- melt-quenched amorphous InGaZnO$_{4}$ (quench rate 3 K/ps), O atom (bonded to 3 In and 1 Zn; 3.47 Å from the defect) at interstitial H (charge +1; as a hydroxyl; nearest metals Zn at 2.5 Å, In at 2.6 Å, Ga at 2.9 Å, Zn at 2.9 Å and Zn at 3.1 Å): LAK on r²SCAN geometries (remark: such values missed their lab check; a learned potential made the glass; includes a lasting rearrangement of the glass) C_Q(¹⁷O) -2.97 MHz